Q: What does DD-r2SCANH with spin-orbit coupling give for monoclinic Ge3N4 [Cm]?
A: The calculated band gap is 2.39 eV.

Q: What does r²SCAN give for Ba2GaO3 [P21/c]?
A: The volume is 19.3 Å³/atom.

Task: estimate the r2SCAN+U result for hexagonal Cu3FeSc2Rh2O9 [P-6m2].
Answer: gain of a spin spiral over the lowest collinear order 17.5 meV per magnetic atom, twist of the spin spiral 750 ° per nm, period of the spin spiral 5 Å and angle from collinear of the spiral's nearest spins that turn 60 °

Task: estimate the r2SCAN+rVV10 result for monoclinic Rb9Pt2C4I5 [C2/m].
Answer: net moment 0.00 μB/atom

Task: estimate the r²SCAN result for orthorhombic Ta2Co3Si [Cmcm].
Answer: energy of formation -0.39 eV/atom

Task: estimate the r²SCAN result for V2NiIn5 [P4/mbm].
Answer: density 8.04 g/cm³, energy above competing phases 50 meV/atom, cohesive energy 3.34 eV/atom and states at Fermi level 0.25 per eV per atom

Q: What does r²SCAN give for rhombohedral TiMo6Se8 [R-3]?
A: The energy of formation is -0.64 eV/atom.

Task: estimate the r²SCAN result for MnInGaAlO6 [P3m1].
Answer: net moment 0.00 μB/atom

Task: estimate the r²SCAN result for monoclinic BaY2Mg2C3 [Pm] (remark: the magnetic order is undecided).
Answer: net moment 0.01 μB/atom

Q: What does r²SCAN give for monoclinic AuGaZrO4 [P2/c]?
A: The volume is 12.9 Å³/atom.

Q: What does r²SCAN give for Y3ScP4 [R-3m]?
A: The net moment is 0.00 μB/atom.

Task: estimate the r²SCAN result for Ba2ScCrN4 [Pca21].
Answer: volume 17.0 Å³/atom

Q: What does r2SCAN+rVV10 give for tetragonal Nb2OS2 [I4/mmm]?
A: The energy of formation is -1.39 eV/atom.

Task: estimate the r2SCAN+rVV10 result for tetragonal Ni3CdZn4 [I-42m].
Answer: volume 13.9 Å³/atom

Q: What does r2SCAN+rVV10 give for triclinic BaTi2PdAs4 [P-1]?
A: The volume is 21.2 Å³/atom.

Task: estimate the r²SCAN result for tetragonal Co3Ni [I4/mmm].
Answer: density 9.14 g/cm³, energy above competing phases 17 meV/atom, cohesive energy 4.71 eV/atom and states at Fermi level 0.67 per eV per atom